a learned potential, on slabs that it relaxed and DFT didn't run on Na₂NdPd₂ (P4/mbm), face: (0 0 1) finished: area-weighted surface energy of the Wulff shape (MLIP-relaxed slabs, no DFT relaxation) = 0.44 J/m2, percentage area of the dominant form in the equilibrium habit, from slabs optimised with a machine-learned interatomic potential and not DFT = 75 %, flatness of the Wulff construction from slabs optimized with a machine-learned interatomic potential and not with DFT = 1.79, elongation of the Wulff construction from slabs optimized with a machine learning interatomic potential but not with DFT = 1, sphericity Ψ of the Wulff construction from slabs optimized with a machine-learned interatomic potential and not with DFT = 0.86, A({001})/A_total in the Wulff construction (slabs relaxed by MLIP only, not DFT) = 2 %
a learned potential, on slabs that it relaxed and DFT didn't run on Fe₈SnSe₁₈ (C2/c) finished: area-weighted surface energy of the Wulff shape (MLIP-relaxed slabs, no DFT relaxation) = 0.69 J/m2, percentage area of the dominant form in the equilibrium habit, from slabs optimised with a machine-learned interatomic potential and not DFT = 49 %, flatness of the Wulff construction from slabs optimized with a machine-learned interatomic potential and not with DFT = 1.98, elongation of the Wulff construction from slabs optimized with a machine learning interatomic potential but not with DFT = 1.02, sphericity Ψ of the Wulff construction from slabs optimized with a machine-learned interatomic potential and not with DFT = 0.83
a learned potential, on slabs that it relaxed and DFT didn't run on BaZrBi (I4/mmm), face: (0 0 1) finished: area-weighted surface energy of the Wulff shape (MLIP-relaxed slabs, no DFT relaxation) = 0.49 J/m2, percentage area of the dominant form in the equilibrium habit, from slabs optimised with a machine-learned interatomic potential and not DFT = 55 %, flatness of the Wulff construction from slabs optimized with a machine-learned interatomic potential and not with DFT = 3, elongation of the Wulff construction from slabs optimized with a machine learning interatomic potential but not with DFT = 1, sphericity Ψ of the Wulff construction from slabs optimized with a machine-learned interatomic potential and not with DFT = 0.77, A({001})/A_total in the Wulff construction (slabs relaxed by MLIP only, not DFT) = 55 %
a learned potential, on slabs that it relaxed and DFT didn't run on Y₂Mg₂Ru (I4/mmm) finished: area-weighted surface energy of the Wulff shape (MLIP-relaxed slabs, no DFT relaxation) = 1.13 J/m2, percentage area of the dominant form in the equilibrium habit, from slabs optimised with a machine-learned interatomic potential and not DFT = 30 %, flatness of the Wulff construction from slabs optimized with a machine-learned interatomic potential and not with DFT = 1.44, elongation of the Wulff construction from slabs optimized with a machine learning interatomic potential but not with DFT = 1, sphericity Ψ of the Wulff construction from slabs optimized with a machine-learned interatomic potential and not with DFT = 0.93
a learned potential, on slabs that it relaxed and DFT didn't run on La4O (P3m1), face: (0 0 1) finished: area-weighted surface energy of the Wulff shape (MLIP-relaxed slabs, no DFT relaxation) = 0.94 J/m2, percentage area of the dominant form in the equilibrium habit, from slabs optimised with a machine-learned interatomic potential and not DFT = 28 %, flatness of the Wulff construction from slabs optimized with a machine-learned interatomic potential and not with DFT = 1.01, elongation of the Wulff construction from slabs optimized with a machine learning interatomic potential but not with DFT = 1, sphericity Ψ of the Wulff construction from slabs optimized with a machine-learned interatomic potential and not with DFT = 0.95, A({001})/A_total in the Wulff construction (slabs relaxed by MLIP only, not DFT) = 13 %
a learned potential, on slabs that it relaxed and DFT didn't run on SrNi₂AlSi (P4/nmm) finished: area-weighted surface energy of the Wulff shape (MLIP-relaxed slabs, no DFT relaxation) = 0.73 J/m2, percentage area of the dominant form in the equilibrium habit, from slabs optimised with a machine-learned interatomic potential and not DFT = 63 %, flatness of the Wulff construction from slabs optimized with a machine-learned interatomic potential and not with DFT = 3.29, elongation of the Wulff construction from slabs optimized with a machine learning interatomic potential but not with DFT = 1, sphericity Ψ of the Wulff construction from slabs optimized with a machine-learned interatomic potential and not with DFT = 0.73
a learned potential, on slabs that it relaxed and DFT didn't run on Hf₃InB₄ (P6̄m2) finished: area-weighted surface energy of the Wulff shape (MLIP-relaxed slabs, no DFT relaxation) = 2.56 J/m2, percentage area of the dominant form in the equilibrium habit, from slabs optimised with a machine-learned interatomic potential and not DFT = 38 %, flatness of the Wulff construction from slabs optimized with a machine-learned interatomic potential and not with DFT = 1.33, elongation of the Wulff construction from slabs optimized with a machine learning interatomic potential but not with DFT = 1, sphericity Ψ of the Wulff construction from slabs optimized with a machine-learned interatomic potential and not with DFT = 0.94
a learned potential, on slabs that it relaxed and DFT didn't run on KSc₂B₂O₂ (R3̄m) finished: area-weighted surface energy of the Wulff shape (MLIP-relaxed slabs, no DFT relaxation) = 1.00 J/m2, percentage area of the dominant form in the equilibrium habit, from slabs optimised with a machine-learned interatomic potential and not DFT = 46 %, flatness of the Wulff construction from slabs optimized with a machine-learned interatomic potential and not with DFT = 2.29, elongation of the Wulff construction from slabs optimized with a machine learning interatomic potential but not with DFT = 1, sphericity Ψ of the Wulff construction from slabs optimized with a machine-learned interatomic potential and not with DFT = 0.78
a learned potential, on slabs that it relaxed and DFT didn't run on NaLiSr4Co16Al12Si4 (P4/mmm) finished: area-weighted surface energy of the Wulff shape (MLIP-relaxed slabs, no DFT relaxation) = 0.77 J/m2, percentage area of the dominant form in the equilibrium habit, from slabs optimised with a machine-learned interatomic potential and not DFT = 71 %, flatness of the Wulff construction from slabs optimized with a machine-learned interatomic potential and not with DFT = 4.81, elongation of the Wulff construction from slabs optimized with a machine learning interatomic potential but not with DFT = 1, sphericity Ψ of the Wulff construction from slabs optimized with a machine-learned interatomic potential and not with DFT = 0.63
a learned potential, on slabs that it relaxed and DFT didn't run on LaFe2Si2C (I4/mmm), face: (0 0 1) finished: area-weighted surface energy of the Wulff shape (MLIP-relaxed slabs, no DFT relaxation) = 1.78 J/m2, percentage area of the dominant form in the equilibrium habit, from slabs optimised with a machine-learned interatomic potential and not DFT = 41 %, flatness of the Wulff construction from slabs optimized with a machine-learned interatomic potential and not with DFT = 1, elongation of the Wulff construction from slabs optimized with a machine learning interatomic potential but not with DFT = 1.06, sphericity Ψ of the Wulff construction from slabs optimized with a machine-learned interatomic potential and not with DFT = 0.95, A({001})/A_total in the Wulff construction (slabs relaxed by MLIP only, not DFT) = 2 %
a learned potential, on slabs that it relaxed and DFT didn't run on AgAl₃V₂O₁₀ (R3̄m) finished: area-weighted surface energy of the Wulff shape (MLIP-relaxed slabs, no DFT relaxation) = 0.55 J/m2, percentage area of the dominant form in the equilibrium habit, from slabs optimised with a machine-learned interatomic potential and not DFT = 57 %, flatness of the Wulff construction from slabs optimized with a machine-learned interatomic potential and not with DFT = 4.34, elongation of the Wulff construction from slabs optimized with a machine learning interatomic potential but not with DFT = 1, sphericity Ψ of the Wulff construction from slabs optimized with a machine-learned interatomic potential and not with DFT = 0.67
a learned potential, on slabs that it relaxed and DFT didn't run on AgCu₂AsSe₄ (I4̄2m) finished: area-weighted surface energy of the Wulff shape (MLIP-relaxed slabs, no DFT relaxation) = 0.46 J/m2, percentage area of the dominant form in the equilibrium habit, from slabs optimised with a machine-learned interatomic potential and not DFT = 58 %, flatness of the Wulff construction from slabs optimized with a machine-learned interatomic potential and not with DFT = 1.16, elongation of the Wulff construction from slabs optimized with a machine learning interatomic potential but not with DFT = 1, sphericity Ψ of the Wulff construction from slabs optimized with a machine-learned interatomic potential and not with DFT = 0.93